DFT results

[r²SCAN+rVV10] (100)-oriented Tl₃In₅Se₈ surface [P422, #89]: E_surf = 0.33 J/m2
[phonons alone in r²SCAN, at 300 K] SrAg₂ [Imma, #74]: electron mean free path λ at 300 K (r2SCAN, with any SOC correction) = 19.2 nm, intrinsic (phonon-limited) resistivity ρe-ph at T = 300 K (r²SCAN plus SOC correction, if any) = 10.17 uOhm cm
[r2SCAN] MgB2C2 [Pnnm]: mass per unit volume = 2.53 g/cc, energy relative to competing phases = -113 meV atom⁻¹, cohesive energy of the solid = 6.09 eV per atom
[HSE06] cadmium polonide [F4̄3m, #216]: computed Eg (direct) = 0.14 eV, computed band gap including spin-orbit coupling = 0.00 eV, mass per unit volume = 6.92 g/cc, energy relative to competing phases = -224 meV atom⁻¹; vs experimental value: density = 7.2 g/cm³ (sphalerite)
[r2SCAN] (210)-oriented trinickel silicide surface [Pm3̄n, #223], non-spin-polarized: E_surf = 1.64 J/m2
[isotropic Eliashberg theory in r²SCAN] kotulskite (palladium monotelluride): Tc (iso. Eliashberg, r2SCAN) = 5.4 K; vs experimental value: superconducting temperature = 3.85 K (B8_1)
[r²SCAN+U] barium nickel tungstate [Fm3̄m, #225] (remark: without scattering by spins): κL along a at 300 K (BTE, r2SCAN+U) = 6.22 W m⁻¹ K⁻¹, b-axis lattice thermal conductivity κl at T = 300 K from Boltzmann transport theory at the r²SCAN+U level = 6.22 W m⁻¹ K⁻¹, κL along c at 300 K (r2SCAN+U, phonon BTE) = 6.22 W m⁻¹ K⁻¹, r2SCAN+U Boltzmann-transport lattice thermal conductivity κl along the highest-κ direction at 300 K = 6.22 W m⁻¹ K⁻¹, r2SCAN+U BTE mean phonon thermal conductivity at 300 K neglecting phonon-isotope scattering = 6.27 W m⁻¹ K⁻¹
[r2SCAN] ZrSn4O10 [P-1], (112) surface: ionization potential = 7.71 eV
[r²SCAN+rVV10] ordered FeGe₀.₅Si₀.₅ [P4/mmm, #123]: ratio of the two largest principal plasma energies (smaller/larger) = 1, flat-surface solar absorptance = 48 %, light transmittance τv of a layer of thickness 10 nm under daylight illumination = 22 %, negative of the ratio of the real to the imaginary part of the permittivity at 633 nm = 0.00, reflectivity R(λ = 633 nm) = 54 %, reflectance difference between polarizations at 633 nm = 0 points
[r²SCAN, for the best-conducting or the mean polarisation] Y₄N₃ [R3̄m, #166] (remark: above a zero of ε1 at 1.98 eV that is too damped to count): Epl of the lowest plasmon mode (best-conducting or average polarization) = 12.70 eV
[Boltzmann equation in r²SCAN+rVV10] Cd₂ZnTe₂Se [Cmc2₁, #36]: relative coherence contribution to the lattice thermal conductivity at 300 K (BTE, r2SCAN) = 2.98 %, anisotropy factor κ_lat(max)/κ_lat(min) at T = 300 K from the BTE with the r2SCAN meta-GGA = 1.14, lattice contribution to the thermal conductivity along the least conducting axis at 300 K, calculated by solving the BTE with the r²SCAN functional = 3.29 W m⁻¹ K⁻¹, average frequency-normalised phonon linewidth at 300 K (Boltzmann transport, r2SCAN) = 2.15 %, directionally averaged lattice thermal conductivity κL at 300 K from the r2SCAN phonon BTE = 3.51 W m⁻¹ K⁻¹
[DD-RSH-CAM with spin-orbit coupling] elpasolite Rb₂NaAlF₆ [Fm3̄m, #225]: computed DD-RSH-CAM Eg(min. direct) − Eg(fundamental) = 0.00 eV
[r2SCAN] Sr₂Zr₇O₁₆ [R3̄, #148]: r2SCAN phonon thermal conductivity in the a direction at 300 K from Boltzmann transport theory = 5.67 W m⁻¹ K⁻¹, lattice thermal conductivity along the b axis at 300 K (BTE, r2SCAN) = 5.67 W m⁻¹ K⁻¹, c-axis κ_lat at 300 K from first-principles Boltzmann transport (r²SCAN) = 6.72 W m⁻¹ K⁻¹, cutoff MFP giving half of the total lattice thermal conductivity at 300 K by the BTE with the r2SCAN meta-GGA = 38.8 nm, average lattice thermal conductivity κL at 300 K without isotope scattering (Boltzmann transport equation, r2SCAN) = 6.04 W m⁻¹ K⁻¹, four-phonon contribution to the total scattering rate of heat-carrying phonons at 300 K (BTE, r2SCAN) = 3.6 %
[r2SCAN] (211)-oriented BaAs₈ surface [P1̄, #2] (remark: perhaps lowered by a distortion): E_surf = 0.44 J/m2
[Boltzmann equation in PET-MAD, on a structure that the potential relaxed and DFT didn't] Cu2CdSnSe3S [Cm], temperature: 300: mean frequency-normalised phonon linewidth at 300 K from MLIP-based Boltzmann transport = 4.26 %, off-diagonal share of the lattice thermal conductivity at 300 K in an MLIP-based BTE calculation = 2.34 %, 4ph share of the total scattering rate of heat-carrying phonons at 300 K (phonon BTE with an ML potential) = 20.3 %, Λ at κ_cum/κL = 0.5 (MLP-based phonon BTE, 300 K) = 156.6 nm
[r2SCAN] BaAuGa [P213], (110) surface: E_surf = 0.73 J/m2
[r2SCAN] Mg₃Rh₄B₂ [P2/m, #10]: electrical resistivity due to phonon scattering at 300 K along the least resistive direction = 14.03 uOhm cm
[r2SCAN] GdCo4B4 [P42/nmc], (211) surface: work function = 4.10 eV
[HSE06+D3] CuGeAsTe [R3m, #160]: E_form = -0.01 eV per atom
[r2SCAN] Sr₂CoO₄ [I4/mmm, #139] (remark: the magnetic order is undecided): largest local moment = 1.69 μB, net magnetization = 0.26 T, absolute DOS spin polarization at EF = 66 %, energy advantage of parallel spin alignment over the best alternative arrangement = 0.0 meV per magnetic atom
[a learned potential, harmonic, on a structure that the potential relaxed and DFT didn't] AlCrO₃ [R3̄, #148]: lowest Γ-point optical phonon frequency from a machine-learned potential (negative if imaginary) = 284 1/cm, maximum phonon frequency at Γ from a machine-learned interatomic potential (no NAC) = 749 1/cm, phonon ω_min over cell-doubling q (ML potential, < 0 if imaginary) = 183 1/cm, frequency of the most unstable phonon mode with a machine-learned interatomic potential (negative, or 0 if all modes are stable) = 0 1/cm, highest phonon frequency from a machine-learned interatomic potential = 808 1/cm, average vibrational frequency calculated with a machine-learned force field = 469 1/cm
[r²SCAN+U] Mg₂Sn₃O₈ [P6₃mc, #186]: r2SCAN+U BTE 4ph share of heat-carrying phonon scattering at T = 300 K = 3.0 %, enhancement of lattice thermal conductivity by isotopic purification at 300 K (r2SCAN+U) = 2.2 %
[HSE06] Hg₃SeS₂ [C2, #5]: net magnetization = 0.00 Bohr magnetons per atom
[HSE06] Mg₂In₂S₅ [P3̄m1, #164]: computed Eg (direct) = 2.15 eV
[r²SCAN+rVV10] AsTeSe4 [C2/m], (201) surface: E_surf = 0.27 J/m2
[r2SCAN] Ti2ON2 [P1], (1-31) surface: E_surf = 1.24 J/m2
[r2SCAN] Hf₃Al₄C₆ [R3̄m, #166]: compression modulus = 205 GPa
[r2SCAN] (111)-oriented BaAg₂Zn₃ surface [Cmcm, #63]: work function = 2.76 eV
[r2SCAN] KAg₃Cd₂ [Cmcm, #63]: compression modulus = 39 GPa
[G₀W₀@r²SCAN] Sc4HfN4 [R-3m]: G0W0 electron lifetime at 2 eV = 3.6 fs, G0W0 electron inelastic mean free path at 2 eV = 1.4 nm, G0W0 electron inelastic mean free path at 5 eV = 0.3 nm, inelastic lifetime τ of 2 eV holes in the G0W0 approximation = 2.7 fs, inelastic scattering length of holes at 2 eV in the G0W0 approximation = 0.54 nm
[an optimally tuned hybrid (PBE-based, with a spin-orbit correction)] SrCdSnSe₄ [Ama2, #40]: computed lowest direct band gap minus fundamental band gap from the optimally tuned hybrid = 0.04 eV
[Meep, on r²SCAN with the gap of VASP's G₀W₀@r²SCAN] Cu2NiSnO4 [P2/m], gap: G0W0, wavelength: 248, period: 100, width: 30, height: 150: WGP extinction ratio at 248 nm = 36.9 dB, WGP transmittance at 248 nm = 44 %